Simulation summary

TiSn₂Se₆ [P3̄m1, #164], In at the Sn position, 1 in every 8 substituted
functional: PBE+D3(BJ)
length of lattice vector a: 3.742 angstrom
length of lattice vector c: 17.59 angstrom
doped-site bond distance d_avg, averaged over the 6 nearest neighbours: 2.719 angstrom
volume change per atom: -1.370 %

Ti₂CuAl [Cmmm, #65], Zr at the Ti position, Zr doping level: 12.5%
functional: DFT (PBEsol)
length of lattice vector a: 5.355 angstrom
b lattice parameter: 7.793 angstrom
length of lattice vector c: 2.895 angstrom
doped-site bond distance d_avg, averaged over the 12 nearest neighbours: 2.822 angstrom
volume change per atom: 2.656 %

CoNiSi₄ [P4/mmm, #123], Cu at the Ni position, 1 in every 4 substituted
functional: DFT (PBE)
length of lattice vector a: 3.824 angstrom
length of lattice vector c: 5.397 angstrom
doped-site bond distance d_avg, averaged over the 8 nearest neighbours: 2.399 angstrom
volume change per atom: 1.217 %

InAl₅Sb₆ [P2, #3], Zn at the Al position (site 3 of 3), 1 in every 10 substituted
functional: DFT (PBEsol)
length of lattice vector a: 6.224 angstrom
b lattice parameter: 6.188 angstrom
length of lattice vector c: 9.831 angstrom
doped-site bond distance d_avg, averaged over the 4 nearest neighbours: 2.623 angstrom
volume change per atom: -0.672 %

CoNiAl₂ [P4/mmm, #123]
functional: DFT (PBE)
length of lattice vector a: 2.891 angstrom
length of lattice vector c: 5.700 angstrom

ZrO₂, (010) film, ca. 8 Å thick
functional: DFT (PBE)
length of lattice vector a: 5.175 angstrom
b lattice parameter: 5.361 angstrom
mean nearest-neighbor separation: 2.029 angstrom
vertical height h between the lowest and highest atoms: 6.868 angstrom

CuPt-ordered GaAlAs2 [R3m]
functional: DFT (PBEsol)
length of lattice vector a: 4.008 angstrom
length of lattice vector c: 19.63 angstrom
mass per unit volume: 4.497 g/cm^3
mean nearest-neighbor separation: 2.453 angstrom
closest atom–atom distance: 2.452 angstrom

Na2MoO4 [Fd-3m]
functional: r2SCAN meta-GGA
length of lattice vector a: 9.054 angstrom
experiment: a = 9.12 Å (spinel)

hcp Os, Al at a substitutional site, 1 in every 36 substituted
functional: DFT (PBEsol)
length of lattice vector a: 2.727 angstrom
length of lattice vector c: 4.321 angstrom
doped-site bond distance d_avg, averaged over the 12 nearest neighbours: 2.725 angstrom
volume change per atom: 0.099 %

C15b CaMgNi₄, Au at the Ni position, 1 in every 16 substituted
functional: DFT (PBEsol)
length of lattice vector a: 6.969 angstrom
doped-site bond distance d_avg, averaged over the 6 nearest neighbours: 2.556 angstrom
volume change per atom: 2.648 %

L12 Pd3Au [Pm-3m]
functional: r2SCAN meta-GGA
length of lattice vector a: 3.967 angstrom

GaB₂P₃ [Cmc2₁, #36], Si at the B position (site 2 of 2), Si doping level: 12.5%
functional: DFT (PBE)
length of lattice vector a: 3.451 angstrom
b lattice parameter: 18.38 angstrom
length of lattice vector c: 5.659 angstrom
doped-site bond distance d_avg, averaged over the 4 nearest neighbours: 2.220 angstrom
volume change per atom: 3.824 %

Ag₂CuSn [Pmm2, #25]
functional: r2SCAN meta-GGA
length of lattice vector a: 4.632 angstrom
b lattice parameter: 5.988 angstrom
length of lattice vector c: 4.995 angstrom

Zr₂IrAuSn₂ [R3m, #160]
functional: DFT (PBEsol)
length of lattice vector a: 4.509 angstrom
length of lattice vector c: 22.02 angstrom

ZrAl₃ [C2/m, #12], Ge at the Al position (site 3 of 3), 1 in every 24 substituted
functional: r2SCAN meta-GGA
length of lattice vector a: 5.641 angstrom
b lattice parameter: 5.640 angstrom
length of lattice vector c: 9.093 angstrom
doped-site bond distance d_avg, averaged over the 12 nearest neighbours: 2.912 angstrom
volume change per atom: -0.071 %

InGa3Al2N6 [P3m1], Se substituting for N (site 5 of 6), 1 in 18
functional: DFT (PBE)
length of lattice vector a: 3.270 angstrom
length of lattice vector c: 16.28 angstrom
doped-site bond distance d_avg, averaged over the 4 nearest neighbours: 2.481 angstrom
volume change per atom: 4.135 %